With GW (G₀W₀@PBE), we obtain for cadmium diphosphide [I4122] a calculated energy gap of 1.2 eV. In experiments on CdP2 (phase not stated), the band gap is 2.02 eV.

With TPSSh, we obtain for O5PbTi2 [Pmmn] (at 4.5 GPa) a calculated energy gap of 2.6 eV.

Calculations on Ga4SSe3 [P63mc] (-2.4% biaxial strain in the (0001) plane) with TASK yield a calculated energy gap of 2.5 eV.

With r2SCAN+rVV10, we obtain for Ag4CoFePd6 [I4/mmm] (remark: not the ground state) a calculated energy gap of 0.0 eV.

Calculations on Ag4Ba3Se6Sr [Cm] (-0.5% biaxial strain in the (100) plane) with HSE06 yield a calculated energy gap of 2.0 eV.

With HSE06, we obtain for Ca4Li2NPSe2 [I4/mmm] a calculated energy gap of 2.1 eV.

With HSE06, we obtain for CdO6Zn5 [P3m1] a calculated energy gap of 1.7 eV.

With HSE06, we obtain for Ba5N2S2 [C2/m] a calculated energy gap of 1.5 eV.